DFT results

* amorphous MoO3 with an OH density of 4.1 nm⁻², as a model of native Mo oxide, reaction C6H11* + H2O → C6H12O + H* at a full inhibitor layer of 3-hexyne (bound by hexyne + H* → C6H11*; 2.7 per nm²), 1.46 nm² surface unit cell, gas-phase pressure of 10 Pa: transition-state theory on rev-vdW-DF2//r²SCAN+rVV10 (remark: r2SCAN+rVV10 missed its lab check on layers' densities and losses; a higher saddle may lie on the way; an unconfirmed saddle; one patch of a glass that a learned potential made; the loss may only thin the layer; with estimated vibrations) log10 of the site-normalised net rate (s⁻¹) at 150 °C, parallel reactions not considered -11.5, log10 of the site-normalised net rate (s⁻¹) at 250 °C, parallel reactions not considered -9.1, log10 of the site-normalised net rate (s⁻¹) at 350 °C, parallel reactions not considered -7.5, log10 of the site-normalised net rate (s⁻¹) at 450 °C, parallel reactions not considered -6.2
* hydroxylated wurtzite ZnO(0001), with 5.6 bridging OH per nm², reaction Ru(tmm)(CO)3 → RuC7H6O3* (in which the surface's O-H bond parts; Ru(tmm)(CO)3 = tricarbonyl(trimethylenemethane)ruthenium) at a full inhibitor layer of (dimethylamino)trimethylsilane (bound by SiMe3(NMe2) + H* → SiC3H9* + C2H7N; 2.8 per nm²), 1.44 nm² cell, gas at 10 Pa: transition-state theory on HSE06-D3(BJ)//r²SCAN+rVV10 (remark: not checked against measurements; the polar slab has an unscreened field; with estimated vibrations) Arrhenius activation energy referenced to the adsorbed state at 250 °C 1.83 eV, log10[k(250 °C)/s⁻¹] for the adsorbed precursor state reacting -4.6, lg(k_rev/s⁻¹), T = 250 °C 10.3, log10 of the site-normalised forward rate (s⁻¹) at 250 °C, reverse step neglected -15.1
* Si(100)(2×1) saturated with one OH/H pair per dimer (all OH on one side of the row), reaction O-H* + RuCp2 → O-Ru(C5H5)* + CpH (RuCp2 = bis(cyclopentadienyl)ruthenium), 1.18 nm² surface unit cell, gas-phase pressure of 10 Pa: transition-state theory on HSE06-D3(BJ)//r²SCAN+rVV10 (remark: r2SCAN+rVV10 missed its lab check on sticking probabilities; an upper limit; with estimated vibrations) log10 of the site-normalised net rate (s⁻¹) at 150 °C, parallel reactions not considered -18.0, log10 of the site-normalised net rate (s⁻¹) at 250 °C, parallel reactions not considered -14.4, log10 of the site-normalised net rate (s⁻¹) at 350 °C, parallel reactions not considered -12.1, log10 of the site-normalised net rate (s⁻¹) at 450 °C, parallel reactions not considered -10.5
* hydroxyl-covered (-111) face of monoclinic-phase HfO2 with 2.3 singly coordinated and 2.3 bridging OH species per nm², reaction MoCl5 → MoCl4* + Cl*, 1.31 nm² surface unit cell, gas-phase pressure of 10 Pa: transition-state theory on ωB97M-V//r²SCAN+rVV10 (remark: r2SCAN+rVV10 missed its lab check on sticking probabilities; a higher saddle may lie on the way; an unconfirmed saddle; from a constrained structure, not a true saddle; includes a rearrangement of the surface; other bonds change too; the saddle covers only part of the step; the saddle may be that of another motion) Arrhenius activation energy referenced to the adsorbed state at 250 °C 0.22 eV, log10[k(250 °C)/s⁻¹] for the adsorbed precursor state reacting 10.5, log10 of the site-normalised forward rate (s⁻¹) at 250 °C, reverse step neglected 4.1
* bare TiN(100), reaction Ru(acac)2(CO)2 → C12H13O6Ru* + H* (by C-H scission, with the H going to the surface's N; Ru(acac)2(CO)2 = bis(acetylacetonato)dicarbonylruthenium), 1.78 nm² cell: r²SCAN+rVV10 (remark: this method missed its lab check on barriers) ΔETS (vs. separated reactants) -2.25 eV
* bare cubic TaN(100), distorted, MoOCl4 adsorbed, 1.54 nm² cell, gas at 10 Pa: transition-state theory on rev-vdW-DF2//r²SCAN+rVV10 (remark: not checked against measurements; a bond of the adsorbed molecule is much longer than in the gas; a structure isn't fully relaxed; its electronic state is in doubt; the ideal slab's distortion is peculiar to this cell) log10 θeq of the intact molecule at 250 °C, neglecting reactions 0.0
* Si0.5Ge0.5(100)-(2×1):H (1 H per dimer atom), reaction Ge-H* + GeCl4 → Ge-Cl* + GeHCl3, 1.22 nm² supercell: HSE06-D3(BJ)//r²SCAN+rVV10 (remark: r2SCAN+rVV10 missed its lab check on barriers; a lower path may exist; one random arrangement of the alloy) barrier height measured from the adsorbed state 1.20 eV, ΔETS (vs. separated reactants) 0.68 eV
* OCH3-functionalized α-cristobalite SiO2(101) (4.9 groups nm⁻²), reaction Mo(CO)6 → Mo(CO)5* + CO, 1.63 nm² surface unit cell, gas-phase pressure of 10 Pa: transition-state theory on r²SCAN+rVV10 (remark: this method missed its lab check on sticking probabilities; a lower, reacted state exists) Arrhenius activation energy referenced to the adsorbed state at 250 °C 1.31 eV, lg(A/s⁻¹) for the forward reaction of the adsorbed reactant, T = 250 °C 12.8, log10[k(250 °C)/s⁻¹] for the adsorbed precursor state reacting 0.1, lg(k_rev/s⁻¹), T = 250 °C 9.5, base-10 logarithm of the reactive sticking coefficient, 250 °C -12.9
* hydroxylated monoclinic ZrO2(-111), with 4.5 bridging OH per nm², reaction O-H* + Mo(cht)(CO)3 → O-Mo(CO)3(cht·H)* (Mo(cht)(CO)3 = tricarbonyl(cycloheptatriene)molybdenum), 1.33 nm² cell: r²SCAN+rVV10 length of the new H-C bond in the product 1.10 Å, length of the new Mo-O bond in the product 2.05 Å
* bare W-terminated (0001) surface of WC, reaction Mo(CO)6 → Mo(CO)5* + CO*, 0.88 nm² supercell: optB88-vdW//r²SCAN+rVV10 (remark: r2SCAN+rVV10 missed its lab check on barriers; a lower path may exist) barrier height measured from the adsorbed state 4.06 eV, ΔETS (vs. separated reactants) -0.37 eV
* model ruthenium native oxide, disordered RuO2 on Ru(0001), OH density 3.8 per nm², H2O adsorbed on a full inhibitor layer of acetic acid (bound by AcOH + OH* → C2H3O2* + H2O; 3.8 per nm²), 1.57 nm² surface unit cell, gas-phase pressure of 10 Pa: transition-state theory on rev-vdW-DF2//r²SCAN+rVV10 (remark: r2SCAN+rVV10 missed its lab check on layers' densities and losses; its electronic state is in doubt; one patch of a glass that a learned potential made) log10 θeq of the intact molecule at 250 °C, neglecting reactions -2.5
* Co native oxide surface model: wurtzite CoO(0001), 5.7 OH/nm², all bridging, reaction C4H9S* + H2 → BuSH + H* at a full inhibitor layer of butanethiol (bound by BuSH + OH* → C4H9S* + H2O; 5.7 per nm²), 1.40 nm² supercell: r²SCAN+rVV10 (remark: this method missed its lab check on layers' densities and losses; the reference surface relaxed to a lower form; the surface rearranged as it relaxed) ΔE, separated reactants → separated products 1.83 eV